Simulation summary

| Crystal | Space group | Case | Method | Remark | Result |
|---|---|---|---|---|---|
| SiO2 | - | (10-10) film, about 7 Å thick, with Se for the outermost O | PBEsol | - | mean nearest-neighbor separation 1.741 Å; geometric thickness (center to center of the outermost atoms) 7.354 Å; minimum distance d<sub>min</sub> from a substitution site to any atom in the rest of the slab 2.504 Å |
| ordered Sn<sub>0.5</sub>Ge<sub>0.5</sub>Se<sub>2</sub> | P2/m | - | PBE+D3(BJ) | - | V/N 23.8 Å^3/atom |
| Lu3YO6 | Pm | - | SevenNet-l3i5+D3(BJ) (machine-learned potential) | - | V/N 12.7 Å^3/atom |
| YLuV<sub>2</sub>O<sub>8</sub> | I-4 | - | PBE | - | bulk modulus K 144 GPa |
| D019 Mg<sub>3</sub>Sn | - | (0001) surface, d<sub>slab</sub> = 10.3 Å | PBEsol | - | E<sub>vac</sub> − E<sub>F</sub> 3.69 eV |
| KO<sub>3</sub>Br | R3m | (11-20) surface, d<sub>slab</sub> = 8.9 Å | r2SCAN | - | mean nearest-neighbor separation 1.887 Å; geometric slab thickness excluding atomic radii 7.880 Å; minimum nearest-neighbour distance 1.658 Å |
| ordered Sr<sub>0.125</sub>Ca<sub>0.875</sub> | P-6m2 | - | r2SCAN | doubtful | near-Fermi-level density of states (DOS, window half-width ≈ 0.4 eV) 1.204 states/eV per atom |
| SnGeO4 | Cmmm | (010) surface, 10.0 Å film | SCAN | doubtful: it includes the strain energy of another functional's geometry | surface energy σ 1.40 J/m^2 |
| beta-InGaO<sub>3</sub> | - | - | r2SCAN | doubtful: it includes the strain energy of another functional's geometry | ΔH<sub>f</sub> -1.99 eV/atom |
| ordered Ga<sub>0.5</sub>Al<sub>0.5</sub>As | P3m1 | (11-20) surface, d<sub>slab</sub> = 10.1 Å | PBEsol | - | electron affinity χ 3.87 eV |
| Zr<sub>3</sub>Si<sub>3</sub>N<sub>8</sub> | R3 | - | PBEsol | - | Debye temperature derived from elastic moduli 570.3 K |
| MgMnN<sub>2</sub> | I-42d | (110) surface, d<sub>slab</sub> = 8.0 Å | PBEsol | doubtful | surface energy σ 1.45 J/m^2 |
| elemental antimony (Sb) | - | (0001) thin film, around 15 angstroms thick, outermost antimony swapped out for bismuth | PBEsol | - | E<sub>vac</sub> − E<sub>F</sub> 3.73 eV |
| germanium (Ge) | Ia-3 | (110) surface, H-passivated thin film, t = 7.4 Å | rSCAN | - | calculated energy band gap 0.77 eV |
| ordered In<sub>0.25</sub>Ga<sub>0.75</sub>Sb | P-43m | - | revTPSS | - | V/N 30.4 Å^3/atom |
| RuPtO<sub>4</sub> | Cmmm | - | MACE-MPA-0 (machine-learned potential) | - | isotropic shear modulus μ (Hill approximation) 60.73 GPa; Hill-averaged Young's modulus 164.8 GPa |
| InAlO<sub>3</sub> | C2/m | V<sub>In</sub>[0] center, supercell of 30 atoms | PBEsol | - | average outward displacement of the defect's nearest neighbors 0.206 Å; maximum atomic displacement in the host lattice 0.428 Å |
| Na<sub>2</sub>HgSn | F-43m | V<sub>Sn</sub>[0] center, 32 atoms per supercell, pure elements as reference | revPBE+D3(BJ) | doubtful: it includes the strain energy of another functional's geometry | E<sub>f</sub> 1.00 eV |
| Na<sub>2</sub>ZnTaO<sub>4</sub> | P-6m2 | V<sub>Ta</sub>[0] center, supercell of 32 atoms | PBE | - | near-Fermi-level density of states (DOS, window half-width ≈ 0.4 eV) 0.176 states/eV per atom |
| NiSb<sub>3</sub> | Im-3 | Fe<sub>Ni</sub> center, 12.5% Fe substitution | AM05 | doubtful | near-Fermi-level density of states (DOS, window half-width ≈ 0.4 eV) 0.448 states/eV per atom |
| CaPd<sub>2</sub>As<sub>2</sub> | I4/mmm | - | PET-MAD-S 1.6 (machine-learned potential) | - | V/N 18.9 Å^3/atom |
| Cd3SSeTe | Imm2 | neutral Te-on-S antisite, 30-atom cell, from the pure elements | PET-OMat-S (machine-learned potential) | - | E<sub>f</sub> 0.36 eV |
| Ag2AlGaS4 | I-4 | neutral Al-on-Ga antisite, 32-atom cell, from the pure elements | PBEsol | - | E<sub>f</sub> -0.97 eV |
| Ni2PAs | C2/m | (010) surface, 7.0 Å film | PBEsol | - | near-Fermi-level density of states (DOS, window half-width ≈ 0.2 eV) 0.472 states/eV per atom |